## Ir2 Mn1 (Cmmm)
hybrid DFT (HSE06) results
remark: without LO-TO splitting
highest optical phonon frequency at Γ: 254 cm⁻¹

## Li2BeSnSe4 (I-4)
DFT (r2SCAN) results
remark: without LO-TO splitting
highest optical phonon frequency at Γ: 464 cm⁻¹

## Ir1 Na1 S2 (R-3m)
MACE-MPA-0+D3(BJ) (machine-learned potential) results
remark: without LO-TO splitting
highest optical phonon frequency at Γ: 324 cm⁻¹

## Al1 B3 Ga1 N5 (R3m)
HSEsol results
remark: without LO-TO splitting
highest optical phonon frequency at Γ: 1268 cm⁻¹

## Ga1 Ta1 V1 (Imma), -0.5% (100) biaxial strain
MACE-MPA-0 (machine-learned potential) results
remark: without LO-TO splitting
highest optical phonon frequency at Γ: 309 cm⁻¹

## Au1 In1 Li1 Sc1 (F-43m)
DFT (PBEsol) results
remark: without LO-TO splitting
highest optical phonon frequency at Γ: 347 cm⁻¹

## RuCuNiAl3 (P3m1)
PET-OMat-S (machine-learned potential) results
remark: without LO-TO splitting
highest optical phonon frequency at Γ: 333 cm⁻¹

## Al1 F6 Pt1 (C2/m)
rVV10 results
remark: without LO-TO splitting
highest optical phonon frequency at Γ: 633 cm⁻¹